At the r2SCAN-L level, monoclinic CoPd2 in C2/m, No. 12 (FM spin arrangement) shows a density of states within about 0.2 eV of the Fermi level of 0.984 states/eV per atom, a spin polarisation near the Fermi level of -74.26 % and a largest spin moment on one atom of 2.054 μB.
At the r2SCAN+SOC level, tetragonal Hf4N4Zr in I4/m, No. 87 (-1.5% (001) biaxial strain, out-of-plane dimension fixed) (remark: doubtful: the average over energy may be far from the value at the Fermi level itself, and can even change the other way) shows a density of states within about 0.2 eV of the Fermi level of 0.425 states/eV per atom.
According to PET-MAD-S 1.6 (machine-learned potential), monoclinic Bi2LiNaS4 in P2/m, No. 10 has a bulk modulus of 44 GPa.
According to HISS, C13H10N4O5 in C2 (remark: doubtful) has a hole mass (harmonic mean over directions) of 4.346 m_e.